Computed values

r2SCAN run on InP, Hf substitutional on In, net charge +1 e finished: Bader charge of P (mean over 4 atoms 2.5 Å from the defect's centre) = -1.04 e, Bader charge of In (mean over 12 atoms 4.2 Å from the defect's centre) = 0.83 e
HSE06-D3(BJ)//r²SCAN+rVV10 run on hydroxylated α-Al₂O₃(0001) surface bearing 15.3 bridging OH per nm², reaction O-H* + Al(OMe)3 → O-Al(OMe)2* + MeOH (first ligand exchange), 1.37 nm² supercell finished: calculated gap of the thin slab with its surface states (before the step) = 5.65 eV, highest occupied level of the slab (before the step, relative to vacuum) = -6.33 eV, lowest unoccupied level of the slab (before the step, relative to vacuum) = -0.68 eV, calculated gap of the thin slab with its surface states (at the transition state) = 5.87 eV, calculated gap of the thin slab with its surface states (after the step, with any gaseous product gone) = 5.71 eV, highest occupied level of the slab (after the step, with any gaseous product gone, relative to vacuum) = -6.61 eV
r2SCAN run on polar orthorhombic (Pca21) Hf₀.₅Zr₀.₅O₂ with Tb on 18.8% of the cation sites and compensating vacancies on 4.69% of the O sites, stress-free, Hf₁₃Zr₁₃Tb₆O₆₁ SQS supercell, one configuration (remark: not checked against measurements; the polar phase is strongly distorted; a more distorted form of the stress-free polar phase is lower) finished: lattice constant a = 5.265 Å, lattice constant b = 5.147 Å, lattice constant c = 5.159 Å
TASK run on interstitial H near Si₃N₄ on polar GaN faces, depth 2.5 Å in GaN from interface 2 (N-polar (0001̄) GaN/Si₃N₄), q = +1: bonded to 1 N, q = -1: bonded to 2 Ga (remark: one site in one model; a metastable level in HSE06; the H stays a proton, with its electrons on the stack's own atoms; the same calculation in HSE06 missed its lab check) finished: transition level above valence band of GaN (0/-1) = 2.12 eV
r2SCAN run on cubic Y2O3 in Ia-3, Sb on Y's site, on the Y site with 6 O neighbours at a mean 2.28 Å, net spin 1 μB at charge -1 and 0 μB at charge -2 (remark: one charge is never the lowest (negative U); the host also self-traps holes; such energies were too low in their lab check) finished: vertical emission energy if radiative (hole capture at charge -2) = 2.50 eV, vertical photoionization energy (hole release from charge -1) = 4.63 eV
r²SCAN ΔSCF run on amorphous oxide with a metal composition of In:Ga:Zn = 3:1:1, O atom (of those within 4 Å) whose 1s level changes most at an O vacancy holding one H (charge -1; with two electrons trapped on metals) (remark: not checked against measurements; a learned potential made the glass; without the cell's charged background, about 0.2 eV higher per unit of positive charge; most sites may ionize in a larger cell; some sites aren't minima in HSE06; some sites include a lasting rearrangement of the glass; most sites are probably less stable than at charge +1) finished: core-level O 1s binding-energy shift (relative to its element's mean in the defect-free film, mean over the 3 sites where it's bonded to 3 In and 1 Ga) = 0.23 eV, core-level O 1s binding-energy shift (relative to its element's mean in the defect-free film, mean over the 5 sites where it's bonded to 3 In and 1 Zn) = -0.39 eV, core-level O 1s binding-energy shift (relative to its element's mean in the defect-free film, mean over the 3 sites where it's bonded to 4 In) = -0.63 eV
one-shot HSE06 on r²SCAN+rVV10 orbitals and geometries run on isolated slab with 6 metal-atom layers built from bulk P21/c Hf₀.₅Zr₀.₅O₂ in the (1̄11) orientation, Hf and Zr in alternate planes, with 2 H2O taken up on each face, doped with 1 Si for Hf per 44 Å² cell, dopants in the middle layers (remark: not checked against measurements; sensitive to the arrangement of H; the k-mesh can miss a band edge) finished: ionisation energy (face with the higher vacuum level before doping) = 6.90 eV, ionisation energy (face with the lower vacuum level before doping) = 7.34 eV, electron affinity (face with the higher vacuum level before doping) = 1.63 eV, electron affinity (face with the lower vacuum level before doping) = 2.08 eV, calculated band gap (counting any surface states) = 5.26 eV
r²SCAN on HSE06 geometries run on HfZrO₄ in Pc, C substitutional on O neighboring a N substitutional on O, polar orthorhombic phase, Hf and Zr in alternate (001) planes, charge 0, spin 1/2, on the O site with 2 Hf and 2 Zr at a mean 2.19 Å and the O site with 2 Hf and 2 Zr at a mean 2.19 Å, about C1 symmetry, nucleus: C with 1 N at 1.43 Å, 2 Zr at 2.19 to 2.20 Å and 2 Hf at 2.38 to 2.60 Å, part of the defect and with the most spin (remark: in a test radical the isotropic part was over 25% off the all-electron value) finished: isotropic ¹³C hyperfine coupling a = 87.9 MHz, axial ¹³C hyperfine coupling b (A∥ = a + 2b) = 52.2 MHz
r²SCAN + T-matrix run on rhombohedral ZnInGaO₄ in R3m, Ti substitutional on In, ordered host, defect in charge state +1 (remark: not checked against measurements; the defect's scattering is probably a little low; a charged defect's resonance can depend on the cell's size; the real, disordered material conducts heat much less well) finished: lowest resonant phonon-scattering frequency (sharp or broad, from the scattering phase shifts) = 2.6 THz
ωB97M-V/SMD//B3LYP-D4 run on Si-Ge bond oxidation in an aqueous medium with H₂O₂ as the oxidizing agent (SiGe represented by a SiH₂(GeH₃)-GeH₃ cluster), 4 extra explicit waters, c(etchant) = 1 mol/L, oxidation in one step (remark: this method missed its lab check; ωB97M-V's barriers for Ge and SiGe are far above those from measured etch rates) finished: Gibbs energy barrier at 25 °C (largest rise from the reactants or any minimum reached first) = 129.0 kJ/mol, log10 of the Eyring rate per bond in s⁻¹ (25 °C, 1 mol/L of etchant) = -9.8, log10 of the second-order Eyring rate constant per bond in L mol⁻¹ s⁻¹ (25 °C, dilute limit) = -9.8
r2SCAN run on C in Fd-3m, O on C's site next to a vacancy of C, net spin 2 μB at charge 0 and 3 μB at charge -1 (remark: the spin is unsure; this method missed its lab check) finished: transition level above valence band (0/-1) = 2.33 eV, transition level below conduction band (0/-1) = 2.03 eV
optB88-vdW on rev-vdW-DF2 geometries run on (0001) face of bare rhenium, ordered monolayer of the phosphonic acid C10H6F17O3P (R-PO(OH)2 → RPO3H* + ½ H2, R = 1H,1H,2H,2H-perfluorodecyl), molecular coverage 2.54 nm⁻², 1 per periodic cell (remark: this kind of calculation missed its lab check; such changes were mostly too negative; noisy by about 0.05 eV) finished: change in work function on coating = -0.41 eV
PBEsol ΔSCF on r²SCAN+rVV10 geometries run on bare monoclinic ZrO2(-111), O atom (in C3H9OSi; bonded to Si, and to Zr of the surface) of reacted SiMe3(OH) (split into C3H9OSi (on Zr) and H (on O)), coverage 0.75 per nm² (remark: not checked against measurements; other products may be lower) finished: core-level O 1s binding-energy shift (relative to O bonded to H and Si in gaseous SiMe3(OH)) = -2.87 eV
LAK on r²SCAN geometries run on amorphous In-Zn oxide (In:Zn = 2:1), O atom (bonded to 3 In; 2.74 Å from the defect) at an O vacancy with one H 2.5 Å away (charge -1; as H on metal; the missing O was bonded to 4 In; the metals nearest to the vacant site are In at 1.6 Å, In at 1.9 Å, In at 2.4 Å, In at 2.6 Å and Zn at 3.6 Å) (remark: such values missed their lab check; a learned potential made the glass; it may ionize in a larger cell; metals trap two of the electrons, and in HSE06 such forms are almost never as stable as charge +1; the sign means little, as η is near 1) finished: quadrupole coupling C_Q of ¹⁷O = -3.73 MHz
PBEsol on HSE06 geometries run on monoclinic HfO₂, N substitutional on O neighboring a Nb substitutional on Hf, charge +1, spin 1/2, on the O site with 3 Hf at a mean 2.08 Å, about C1 symmetry, nucleus: Nb with 6 O at 1.92 to 2.20 Å and 1 N at 2.01 Å, part of the defect, 2.01 Å from the atom with the most spin (remark: not checked against measurements; this charge is never the stable one; the sign means little, as η is near 1) finished: quadrupole coupling eQVzz/h of ⁹³Nb = 54.3 MHz
r²SCAN+rVV10 on rev-vdW-DF2 geometries run on (111) face of bare iridium, ordered monolayer of the phosphonic acid C12H24F3O3P (R-PO(OH)2 → RPO3H* + ½ H2, R = 12,12,12-trifluorododecyl), molecular coverage 3.14 nm⁻², 1 per periodic cell (remark: this kind of calculation missed its lab check; such changes were mostly too negative) finished: change in work function on coating = -1.23 eV
rev-vdW-DF2 run on SiH₂I₂* dissociation to SiHI₂* + H* on the (112) face of Si-terminated tetragonal MoSi₂ carrying 2.4 (CH₃)₃CN per nm², surface cell area 1.65 nm² (remark: the barrier may be too low, as DFT didn't follow the whole path) finished: Si-H distance in the transition state (breaking bond) = 1.89 Å, magnitude of the transition state's imaginary frequency (rigid slab) = 718 cm-1, net Bader charge on the adsorbate in the transition state = -0.50 e, zero-point correction to the forward barrier = -0.13 eV
r²SCAN ΔSCF on HSE06 geometries run on Si₃N₄ on polar Al₀.₂₅Ga₀.₇₅N surfaces, N atom (bonded to 3 Si at 1.70 to 1.78 Å; 1.8 Å from the defect's centre; 3.7 Å into the amorphous Si3N4 from the interface at the N face (000-1) of Al0.25Ga0.75N) at a Si dangling bond (backed by three N) (charge 0; spin moment 1 μB; 5.1 Å into the amorphous Si3N4 from the interface at the N face (000-1) of Al0.25Ga0.75N) in a stack (remark: atoms' shifts narrowly missed their lab check; one small model of the interface; the mean of any spin-split line; includes this model's interface dipole) finished: core-level N 1s binding-energy shift (relative to the mean line inside the Al0.25Ga0.75N without the defect) = 0.02 eV
PBEsol on HSE06 geometries run on 4H-SiC in P6₃mc, P substitutional on Si neighboring a Sc substitutional on Si, 4H polytype, charge +1, spin 1/2, on the quasi-cubic site of Si and the quasi-cubic site of Si, about C1 symmetry, nucleus: Sc with 5 C at 2.09 to 2.93 Å, part of the defect, 2.15 Å from the atom with the most spin (remark: transition-metal guests' couplings missed their lab check; rough, as it's sensitive to the k-mesh) finished: isotropic ⁴⁵Sc hyperfine coupling a = -9.71 MHz, axial ⁴⁵Sc hyperfine coupling b (A∥ = a + 2b) = 23.7 MHz
r²SCAN with a full core hole run on amorphous ternary oxide containing indium and zinc in a mole ratio of 5 to 1, O atom (neighbours In at 2.11 Å (which has 5 O), In at 2.13 Å (6 O), In at 2.30 Å (5 O), In at 2.38 Å (6 O); 1.7 Å from the defect) at an O vacancy (charge +2; the missing O was bonded to 3 In; nearest metals In at 2.0 Å, In at 2.3 Å, In at 2.7 Å, In at 3.2 Å and In at 3.3 Å) (remark: such values missed their lab check; a learned potential made the glass) finished: shift of the onset of the O K-edge absorption (relative to the same atom without the defect) = 0.03 eV, shift of the centroid of the O K-edge absorption (relative to the same atom without the defect) = -0.77 eV
DD-PBE0 on HSE06 geometries run on GaP, O substitutional on P neighboring H in an interstitial position, charge +1, spin 1/2, about Cs symmetry, nucleus: Ga with 1 H at 2.19 Å and 3 P at 2.33 to 2.34 Å, with the most spin (remark: this charge is never the stable one) finished: net spin on the atom (in its Voronoi cell) = 0.265 electrons
HSE06 ΔSCF on r²SCAN+rVV10 geometries run on Si(100)-(2×1) with two F atoms per dimer, one at each end, N atom (in C2H6N; bonded to 2 C, and to Si of the surface) of reacted Ti(NMe2)4 (split into C6H18FN3Ti (with F from the slab, with no bond to the surface) and C2H6N (on Si)), θ = 0.85 nm⁻² (remark: its lab check passed, but had no case like this; other products may be lower) finished: core-level N 1s binding energy (from the vacuum level of the adsorbate-free surface, calibrated to one measured line) = 404.27 eV
optB88-vdW//rev-vdW-DF2 run on HCHO* → CH₂* + O* on Ru(0001) with 1.3 hfac ligands per nm² preadsorbed, 1.59 nm² cell, hfac: hexafluoroacetylacetonate (remark: the same calculation in rev-vdW-DF2 missed its lab check on clean surfaces' barriers; the clean surface's cell may differ in width) finished: energy of the transition state less that on the clean surface, both relative to the gas = 0.05 eV
PBEsol run on Zn diffusion along the coincidence interface of Cu(111) with bcc Ta(110), 14:10 coincidence cell, rotation angle 10.2°, Ta strained by 3.1% and -2.7% (remark: the same calculation in r2SCAN missed its lab check; an idealized interface) finished: migration barrier of the pair of substitutional Zn and a vacancy on Cu sites (along [-101]) = 1.23 eV, migration barrier of the pair of substitutional Zn and a vacancy on Cu sites (along [1-21]) = 1.23 eV